First-principles data

formula & symmetry & method & magnetic moment [Bohr magnetons per atom] \\
\hline
CoPd2Te2 & Ibam & r²SCAN+rVV10 & 0.00 \\